First-principles data

wurtzite BeO in P63mc, P on O's site, charge -1 / r2SCAN / P–Be interatomic distance (3 closest Be neighbours) 1.91 Å / force constant k of the P–Be stretch (3 nearest Be atoms) 15.0 eV/Å² / separation between phosphorus and its 4th closest neighboring beryllium atom 1.93 Å / spring constant along the line from phosphorus to the 4th closest beryllium atom 13.4 eV/Å²